With dielectric-dependent PBE0, we obtain for amorphous Sc0.6Si0.4O1.7 on GaN (remark: a learned potential made the glass) a calculated E_g (insulator) of 7.043 eV. Calculations on Pm-3m TaIr3(100) on I41/amd TiO2(112) with r2SCAN+rVV10 with HSE06 band edges (remark: this method failed a lab check: a barrier's change between two metals on one substrate) yield an n-type Schottky barrier of 0.82 eV and a p-type Schottky barrier of 2.77 eV. Calculations on R-3m Ba3Nb2O8(01-15) on P-3m1 SrMg2Bi2(10-11) with r2SCAN+rVV10 with HSE06 band edges yield a valence band offset of Ba3Nb2O8 with respect to SrMg2Bi2 of -4.71 eV and a conduction band offset of Ba3Nb2O8 with respect to SrMg2Bi2 of 0.91 eV. Calculations on CuPd(110) on Ga2O3(01−12) (corundum structure) with r2SCAN+rVV10 with HSE06 band edges yield an n-type Schottky barrier of 1.52 eV. Calculations on Cu3Al(100) on a silicon carbide (110) (F-43m) substrate with r2SCAN+rVV10 yield a d_min (film–substrate) of 1.98 Å and an interfacial dipole shift of -0.06 eV. Calculations on a SrTi/amorphous hafnium oxide stack with r2SCAN with HSE06 band edges (remark: a learned potential made the glass; doubtful) yield a p-type Schottky barrier of 4.611 eV. Calculations on silver(111) on a Cu3VS4(110) substrate with r2SCAN+rVV10 (remark: this method failed a lab check: work of separation) yield an interfacial work of separation of 1.02 J/m^2. With r2SCAN, we obtain for ScAu/aluminum nitride (000-1) an interfacial energy σ of 1.37 J/m^2. Calculations on the Al0.625Ga0.375N/Al0.9375Ga0.0625N heterojunction grown on Al0.9375Ga0.0625N(10−10) with HSE06 with spin–orbit coupling (remark: this method failed a lab check: barrier for holes) yield a valence band offset of Al0.625Ga0.375N with respect to Al0.9375Ga0.0625N of 0.321 eV. With r2SCAN+rVV10, we obtain for ferroelectric orthorhombic hafnium oxide (100) on a zirconium nitride (100) substrate (remark: an idealized interface; this method failed its lab check) a clamped-ion inverse interface capacitance of 0.2 m²/F and an interface contribution to EOT (frozen ions) of 0.1 Å. Calculations on a-SiO2/largely crystalline HfO2 with a layer of (Sc,Te)O_x, Sc:Te = 50:50 with r2SCAN (remark: a learned potential made the glass) yield a ΔV_T of -0.511 V, an added thickness of 2.896 Å and an energy relative to the crystalline oxide, normalised per cation of -0.095 eV. Calculations on lutetium monosulfide (100) on a calcium sulfide (100) substrate with r2SCAN+rVV10 (remark: this method failed a lab check: work of separation) yield an interfacial work of separation of 0.49 J/m^2.